Simulation summary

When full-Heusler Mn2SiV is calculated with PET-OMat-S (machine-learned potential), the formation enthalpy is -0.5 eV per atom. We ran DFT-r2SCAN on SrSc2TiO6 in Imm2 (remark: doubtful: it includes the strain energy of another functional's geometry) and found that its formation enthalpy is -3.5 eV per atom. When cubic In4NP3 in P-43m is calculated with DFT-PBE, the formation enthalpy is -0.1 eV per atom. When trigonal Cd2MgO4Zn in P3m1 is calculated with revPBE, the formation enthalpy is -1.4 eV per atom.